Simulation summary

| formula | case | method | remark | result |
|---|---|---|---|---|
| α-cristobalite SiO<sub>2</sub>(101) with a single-silanol density of 4.9 nm⁻² | band of the O-H stretch of hydrogen-bonded OH bonded to Hf and Si (one mode per cell) at the reacting site before the step O-HfCl3* + H2Se → O-HfCl2(SeH)* + HCl (earlier: HfCl4 binds at O-H and loses Cl as HCl), in-plane cell area of 1.6 nm² | r2SCAN+rVV10 | - | average length of the stretching bonds 0.978 Å; interatomic force constant along the bond axis, from the Cartesian Hessian 42.9 eV/Å²; H-bond length d(H···O) 2.15 Å |
| otherwise H-terminated Si(111) | band of the antisymmetric B-H stretch of BH3 bonded to Si (one mode per cell) at the reacting site after the step B2H6(g) → BH3* + BH3(g) (at two neighbouring top atoms (bare Si and bare Si)), in-plane cell area of 1.2 nm² | r2SCAN+rVV10 | the product may have lower forms | average length of the stretching bonds 1.209 Å; interatomic force constant along the bond axis, from the Cartesian Hessian 19.3 eV/Å² |
| otherwise H-terminated Ge(110) | band of the Ge-P stretch of PH2 bonded to Ge (one mode per cell) at the reacting site after the step PH3(g) → PH2* + H* (at two bonded surface atoms (bare Ge and bare Ge)), in-plane cell area of 1.4 nm² | DFT-PBEsol | another conformer than in r2SCAN+rVV10; the product may have lower forms | average length of the stretching bonds 2.339 Å |
| amorphous InGaZnO<sub>4</sub> surface model (OH coverage = 6.9 nm⁻²) | band of the symmetric C-H stretch of CH3 bonded to C (2 modes per cell) at the reacting site before the step O-AlMe(OiPr)* + H2O → O-Al(OH)(OiPr)* + CH4 (earlier: AlMe2(OiPr) monomer binds at O-H and loses Me as CH4), in-plane cell area of 1.2 nm² | DFT-PBEsol | one small patch, and a learned potential made the glass | average length of the stretching bonds 1.104 Å |
| aminated monoclinic HfO<sub>2</sub>(001) with 3.8 bridging NH<sub>2</sub> and 3.8 bridging OH per nm² | band of the Hf-Cl stretch of Cl bonded to Hf (the lower in wavenumber of 2 such; one mode per cell) at the reacting site after the step N-H* + HfCl4 → N-HfCl3* + HCl, in-plane cell area of 1.1 nm² | r2SCAN+rVV10 | the product may have lower forms | average length of the stretching bonds 2.404 Å; interatomic force constant along the bond axis, from the Cartesian Hessian 8.7 eV/Å² |
| β-Si<sub>3</sub>N<sub>4</sub>(0001) functionalized with NH<sub>2</sub> at 6.0/nm² and NH at 6.0/nm² | band of the antisymmetric N-H stretch of NH2 bonded to Hf (the lower in wavenumber of 2 such; one mode per cell) at the reacting site before the step N-HfCl(NH2)2* + NH3 → N-Hf(NH2)3* + HCl (earlier: HfCl4 binds at N-H and loses Cl as HCl, then NH3 replaces the grafted group's Cl with NH2, releasing HCl (twice)), in-plane cell area of 1.5 nm² | DFT-PBEsol | - | average length of the stretching bonds 1.029 Å |
| pristine Al(111) | band of the Al-Cl stretch of Cl bonded to Al (one mode per cell) at the reacting site before the step MoCl4* → MoCl3* + Cl* (earlier: MoCl5 dissociates at its bond to Cl), in-plane cell area of 1.1 nm² | rev-vdW-DF2 | - | average length of the stretching bonds 2.177 Å |
| clean (110) facet of rutile SnO<sub>2</sub> | band of the Sn-O stretch of O bonded to Mo and two Sn (3 modes per cell) at the reacting site after the step MoO2Cl2 → MoO2Cl* + Cl*, in-plane cell area of 1.3 nm² | DFT-PBEsol | the product may have lower forms | average length of the stretching bonds 2.125 Å |
| bare Mo(110) | band of the antisymmetric C-H stretch of CH3 bonded to Si (2 modes per cell) at the reacting site before the step F* + SiMe3* → SiMe3F (earlier: SiMe3F dissociates at its bond to F), 1.1 nm² cell | r2SCAN+rVV10 | - | average length of the stretching bonds 1.093 Å; interatomic force constant along the bond axis, from the Cartesian Hessian 30.3 eV/Å² |
| hydroxylated α-Al2O3(0001), with 15.3 bridging OH per nm² | band of the symmetric Si-C stretch of CH3 bonded to Si (one mode per cell) at the reacting site after the step O-H* + SiMe2(NMe2)2 → O-SiMe2(NMe2)* + HNMe2, 1.4 nm² cell | rev-vdW-DF2 | the product may have lower forms | average length of the stretching bonds 1.885 Å |
| pristine Ir(111) | band of the Si-H stretch of SiH bonded to Cl and two Ir (one mode per cell) at the reacting site before the step SiH2Cl* → SiH2* + Cl* (earlier: SiH2Cl2 dissociates at its bond to Cl), in-plane cell area of 1.0 nm² | r2SCAN+rVV10 | one H had left the Si atom beforehand, which the equation doesn't show | average length of the stretching bonds 1.479 Å; interatomic force constant along the bond axis, from the Cartesian Hessian 17.2 eV/Å² |
| pristine Ru(0001) | band of the C-O stretch of CO bonded to Ru (mixed with the C-O stretch of CO bonded to W; 2 modes per cell) at the reacting site after the step W(CO)5* → W(CO)4* + CO* (earlier: W(CO)6 dissociates at its bond to CO), in-plane cell area of 1.0 nm² | rev-vdW-DF2 | the product may have lower forms | average length of the stretching bonds 1.160 Å |